Computed values

CaTlSCl, sheet, two layers, parallel, Tl over Ca | HSE12s (remark: doubtful) | E_vac − E_CBM 6.12 eV
Au2 Ga1 [I4/mmm, no. 139] | TM | formation energy per atom -0.12 eV atom⁻¹
Cd5 Mg5 Y2 [Pmmm, no. 47], periodic 1/1 multilayer | vdW-DF2 (remark: doubtful: it includes the strain energy of another functional's geometry) | formation energy per atom -0.13 eV atom⁻¹
Au3 Sn1 [Imm2, no. 44] | rev-vdW-DF2 | N(E) within ~0.4 eV of E_F 0.350 states/eV per atom